GW (G0W0 from PBE) run on ZrPCl (P3m1), +1.2% biaxial strain parallel to (0001) finished: calculated band gap = 2.40 eV